DFT results

compound & system & theory & on-site force constant of Ca (softest direction) [eV/Å²] & on-site force constant of Ca (intermediate direction) [eV/Å²] & on-site force constant of Ca (stiffest direction) [eV/Å²] \\
\hline
cubic indium sesquioxide & point defect Ca$_\text{In}$, In position of site symmetry C2, defect charge +1 & DFT-PBEsol & 9.9 & 13.4 & 16.0 \\